Calculated properties

H_i near the Al$_2$SiO$_5$/GaN(0001) interface, 5.0 Å from interface 1 into the amorphous Al$_2$SiO$_5$ layer, Ga-polar GaN(0001) in contact with a-Al$_2$SiO$_5$, +1 charge state bonded to 1 O, -1 charge state bonded to 1 Si | DFT (r2SCAN) (remark: one site in one model; one charge is only metastable; the H stays a proton, with its electrons on the stack's own atoms; the same calculation in HSE06 missed its lab check) | ε(+1/0) − E$_{VBM}$, GaN 4.58 eV
Ga dangling bond (backed by three N) with added NH2 near the interface of HfO2 on GaN(0001), 0.7 Å from the HfO$_2$/Ga-face GaN(0001) interface (interface 1), on the GaN side | HISS (remark: one site in one model; a lower structure may be missing; the passivant also bonds to other atoms; its depth differs with its charge; the same calculation in HSE06 missed its lab check) | ε(+2/0) − E$_{VBM}$, GaN 1.14 eV
an N dangling bond (backed by two Si) with S in place of the N near the interface of Si3N4 on the polar faces of GaN, 2.5 Å into the amorphous Si3N4 from interface 2, the N face, (000-1), of GaN against Si3N4 | DFT (r2SCAN) (remark: one site in one model; the glass itself may hold the carrier; the same calculation in HSE06 missed its lab check) | ε(+2/0) − E$_{VBM}$, GaN 0.84 eV
(V_N + O) near the interface of GaN(0001) with overlying Al$_2$O$_3$, 0.9 Å from the Al$_2$O$_3$/N-face GaN(000$\bar{1}$) interface (interface 2), on the GaN side | hybrid DFT (HSE06) (remark: one site in one model; one charge is only metastable; this method missed its lab check) | ε(+1/-1) − E$_{VBM}$, GaN 3.95 eV
Se_N at an interfacial N dangling bond with three Ga back-bonds in SiO$_2$ on the polar faces of GaN, 1.0 Å from the SiO$_2$/N-face GaN(000$\bar{1}$) interface (interface 2), on the GaN side | HISS (remark: one site in one model; a metastable level in HSE06; includes a wider rearrangement of the stack; its depth differs with its charge; the same calculation in HSE06 missed its lab check) | ε(+2/+1) − E$_{VBM}$, GaN 0.82 eV
N vacancy near the pseudomorphic Al$_{0.5}$Ga$_{0.5}$N/GaN(0001) interface, in GaN, 0.9 Å from interface 2 (GaN (000$\bar{1}$), N face, against Al$_{0.5}$Ga$_{0.5}$N), 1 Al + 3 Ga neighbours | TASK (remark: one site in one model; a metastable level in HSE06; the same calculation in HSE06 missed its lab check) | ε(+3/+2) − E$_{VBM}$, GaN 0.19 eV
a Ga vacancy near the interface of pseudomorphic Al0.25Ga0.75N on GaN(0001), 1.0 Å into the GaN from interface 1, the Ga face, (0001), of GaN against Al0.25Ga0.75N, at a site bonded to 4 N | HISS (remark: one site in one model; a metastable level in HSE06; a broken-symmetry spin state; the same calculation in HSE06 missed its lab check) | ε(+1/0) − E$_{VBM}$, GaN 1.33 eV